Calculated properties

| Formula | Case | Method | Remark | Result |
|---|---|---|---|---|
| Pca2_1 HfO₂ (010) slab in vacuum (6 cation layers) | polar axis c, 2×1 cell, bare, doped with 2 Y for Hf and 1 O vacancy per 53 Å² cell, dopants in the outermost cation layer at the face with the higher vacuum level before doping | one-shot HSE06 on r2SCAN+rVV10 orbitals and geometries | not checked against measurements | solution energy (taking up bixbyite Y2O3 and giving off monoclinic HfO2) -0.037 eV per Y |
| a free-standing (111) film of 6 cation layers cut from polar orthorhombic (Pca21) ZrO2 | polar axis c, 1×2 cell, with 2 × (OH⁻ added on the positive face and H⁺ added on the negative face), doped with 2 Y for Zr and 1 O vacancy per 92 Å² cell, dopants in the outermost cation layer at the polarization's negative face | LDA on r2SCAN+rVV10 geometries | not checked against measurements; includes a lasting rearrangement of the host | solution energy (taking up bixbyite Y2O3 and giving off monoclinic ZrO2) -0.589 eV per Y |
| freestanding (0001)-oriented film of wurtzite AlN (P63mc, 7 cation layers thick) | 2×2 cell, with 3 × (OH⁻ added on the positive face and H⁺ added on the negative face), doped with 1 Y for Al per 33 Å² cell, dopants in the outermost cation layer at the polarization's negative face | r2SCAN+rVV10 | not checked against measurements; includes a lasting rearrangement of the host | solution energy (taking up rock-salt YN and giving off wurtzite AlN) 2.593 eV per Y |